4H-SiC, pair made of Mg incorporated on the Si sublattice and P incorporated on the C sublattice, 4H polytype, charge 0, spin 1/2, on the quasi-cubic site of C and the quasi-cubic site of Si, about Cs symmetry, nucleus: Si with 3 C at 1.86 to 1.88 Å and 1 P at 2.15 Å, 5.21 Å from the atom with the most spin | r²SCAN on HSE06 geometries (remark: the isotropic part lacks core polarization) | isotropic ²⁹Si hyperfine coupling a: -4.58 MHz | axial ²⁹Si hyperfine coupling b (A∥ = a + 2b): -2.15 MHz